Computed values

With RPBE, we obtain for Ba2Zr7O16 (space group R-3) a heat of formation of -3.35 eV/atom.

With RPBE, we obtain for monoclinic AuCuAl2 (space group P21/m, #11) (remark: doubtful: it includes the strain energy of another functional's geometry) a heat of formation of -0.18 eV/atom.

Calculations on SiGeC2 (space group P-4m2) with GGA-PBEsol yield a heat of formation of 0.08 eV/atom.

Calculations on tetragonal HfVSi (space group P4/nmm, #129) with PET-OMAD-S (machine-learned potential) yield a heat of formation of -0.77 eV/atom.

With r²SCAN, we obtain for orthorhombic Na2AuAs (space group Cmcm, #63) (remark: doubtful: it includes the strain energy of another functional's geometry) a heat of formation of -0.58 eV/atom.

With GGA-PBEsol, we obtain for tetragonal La3In4I (space group I4/mcm, #140) a heat of formation of -0.81 eV/atom.

Calculations on a two-dimensional (2D) nanosheet of rhombohedral Bi2Te3 (space group R-3m, #166) (1 ML) with PBE+D3(BJ) yield a heat of formation of -0.14 eV/atom.

With r2SCAN+D3(BJ), we obtain for SnO2 (space group P-3m1) (remark: doubtful: it includes the strain energy of another functional's geometry) a heat of formation of -1.71 eV/atom. Measurements on SnO2 (tetragonal, P42/mnm) find a formation enthalpy of -581 kJ/mol, or -2.01 eV/atom (293 K).

With PET-OMAD-S (machine-learned potential), we obtain for a two-dimensional (2D) nanosheet of trigonal Si3H (space group P-3m1, #164) (1 ML) (remark: doubtful: it includes the strain energy of another functional's geometry) a heat of formation of 0.02 eV/atom.

With PBE+D3, we obtain for Ba2OI2 (space group Ibam) (remark: doubtful: it includes the strain energy of another functional's geometry) a heat of formation of -2.42 eV/atom.

With SevenNet-0+D3(BJ) (machine-learned potential), we obtain for monoclinic SnSi3O8 (space group P2, #3) a heat of formation of -2.40 eV/atom.

With WC, we obtain for orthorhombic HfTi3S4O4 (space group Cmmm, #65) a heat of formation of -2.30 eV/atom.